Calculated properties

Calculations on interfacial diffusion of O at the Ir(111)/β-Si$_3$N$_4$(0001) coincidence interface (25:3 supercell match, relative rotation 30°, with the strain (3.2% and 3.2%) applied to Si$_3$N$_4$) with RPBE (remark: the same calculation in r2SCAN missed its lab check; an idealized interface; metastable, as the host can rebuild around the defect; some host atoms leave their sites in the lowest form) yield an interstitial O energy relative to the most stable O site there of 0.14 eV.